Computed values

With r2SCAN, we obtain for La₃Ni₂ (space group R-3c, #167) an interband ε2 (0.5 eV) of 84, an interband ε2 (0.75 eV) of 58, an interband ε2 (1 eV) of 39, an interband ε2 (1.25 eV) of 30, an interband ε2 (1.5 eV) of 26 and an interband ε2 (2 eV) of 20.
With r²SCAN+U, we obtain for Ni(VO)₂(PO₄)₂·4H₂O (space group I4/m, #87) a field gradient Vzz (P) of 0.91 ×10²¹ V/m² and a field gradient's asymmetry (P) of 0.00.